DFT results

crystal	case	functional	remark	I<sub>IR</sub> per cell (E ⊥ surface) [km/mol]
OH-terminated α-cristobalite SiO<sub>2</sub>(101) with 4.9 single Si-OH groups per nm²	band of the bend of OH bonded to Si (mixed with the Si-O stretch of OH bonded to Si; motion of the slab's own bonds; 3 modes per cell) at the reacting site before the step O-H* + Hf(OiPr)4 → O-Hf(OiPr)3* + iPrOH, simulation cell of 1.6 nm²	PBEsol	not checked against measurements	44